DFT results

[r2SCAN+rVV10] RuWO4N (Pccn, No. 56): magnetic moment per atom = 0.00 μ_B/atom
[r2SCAN+U+rVV10] MgCrC2O6 (C2/m) (remark: the magnetic order is undecided): magnetic moment per atom = 0.00 μ_B/atom
[r2SCAN+rVV10] SrMg2O3 (Immm, No. 71): magnetic moment per atom = 0.00 μ_B/atom
[r2SCAN] Sc4ZrN2 (Imm2, No. 44): magnetic moment per atom = 0.16 μ_B/atom
[r2SCAN] MnCo2Al8 (Cmmm): magnetic moment per atom = 0.27 μ_B/atom
[r2SCAN] CaMnTiN3 (Pnma, No. 62): magnetic moment per atom = 0.00 μ_B/atom
[HSE06+D3] C20H2O10N20Se18 (P-1, No. 2): magnetic moment per atom = 0.00 μ_B/atom
[r2SCAN] La2NbO4 (R-3m, No. 166) (remark: the magnetic order is undecided): magnetic moment per atom = 0.05 μ_B/atom